Computed values

At the r2SCAN+U+rVV10 level, Cr2 F12 Mg1 in P-1 shows a constant-volume specific heat capacity at 298 K of 0.819 J/g·K.
At the DFT-r2SCAN level, B3 Ba3 Ga1 O9 in R-3 shows a constant-volume specific heat capacity at 298 K of 0.415 J/g·K.
At the DFT-r2SCAN level, F6 Rh1 Sr1 in P-1 shows a constant-volume specific heat capacity at 298 K of 0.544 J/g·K.
According to r2SCAN+U, Bi1 Fe1 Ni2 O6 in R3 has a constant-volume specific heat capacity at 298 K of 0.410 J/g·K.
At the r2SCAN+rVV10 level, Cs3Fe2S4 in Pnma shows a constant-volume specific heat capacity at 298 K of 0.329 J/g·K.
At the DFT-r2SCAN level, La3SbO3 in C2/m shows a constant-volume specific heat capacity at 298 K of 0.269 J/g·K.
According to r2SCAN+U, phosphosiderite (FePO4·2H2O) has a constant-volume specific heat capacity at 298 K of 0.867 J/g·K.
According to DFT-r2SCAN, K1 Na1 O7 P2 Zn1 in P2_1/c has a constant-volume specific heat capacity at 298 K of 0.685 J/g·K.
At the DFT-r2SCAN level, Ho2SiO5 in P21/c shows a constant-volume specific heat capacity at 298 K of 0.329 J/g·K.
At the DFT-r2SCAN level, 14H-silicon carbide shows a constant-volume specific heat capacity at 298 K of 0.660 J/g·K.
According to r2SCAN+rVV10, B1 Cs3 P2 in C2/c has a constant-volume specific heat capacity at 298 K of 0.284 J/g·K.
At the DFT-r2SCAN level, Cu2 Se3 Si1 in Cc shows a constant-volume specific heat capacity at 298 K of 0.354 J/g·K.
According to r2SCAN+U, Ba3 Nb2 O9 V1 in P-3m1 has a constant-volume specific heat capacity at 298 K of 0.382 J/g·K.
According to r2SCAN+U, manganese cordierite Mn2Al4Si5O18 has a constant-volume specific heat capacity at 298 K of 0.713 J/g·K.
At the r2SCAN+U level, Fe1 Mn1 O6 Si2 in C2/c shows a constant-volume specific heat capacity at 298 K of 0.642 J/g·K.
According to DFT-r2SCAN, silicon dioxide in R-3 has a constant-volume specific heat capacity at 298 K of 0.734 J/g·K.
At the r2SCAN+rVV10 level, H3 I1 Li1 N1 in Cmc2_1 shows a constant-volume specific heat capacity at 298 K of 0.591 J/g·K.
At the DFT-r2SCAN level, Ba1 Ca1 Si1 in Pnma shows a constant-volume specific heat capacity at 298 K of 0.349 J/g·K.
At the DFT-r2SCAN level, magnesium hexafluorogermanate in R-3 shows a constant-volume specific heat capacity at 298 K of 0.741 J/g·K.
According to DFT-r2SCAN, Ba3MgPtO6 in R-3c has a constant-volume specific heat capacity at 298 K of 0.315 J/g·K.
According to DFT-r2SCAN, Ga1 Hf2 Pd2 Sb1 in I-42d has a constant-volume specific heat capacity at 298 K of 0.188 J/g·K.
According to DFT-r2SCAN, Mg3CdO4 in Pmmm has a constant-volume specific heat capacity at 298 K of 0.636 J/g·K.
According to DFT-r2SCAN, calcium cyanamide in R-3m has a constant-volume specific heat capacity at 298 K of 0.843 J/g·K.
According to DFT-r2SCAN, Be2 Ho2 O7 Si1 in P-42_1m has a constant-volume specific heat capacity at 298 K of 0.398 J/g·K.